Calculated properties

Task: estimate the HSE06 result for WO3 [P21/c, No. 14].
Answer: calculated least direct gap 3.11 eV
Experiment gives WO3 (monoclinic, P21/c) a band gap of 2.8 eV.

Q: What does HSE06 give for SnBaPoO6 [P312, No. 149]?
A: The calculated least direct gap is 3.19 eV.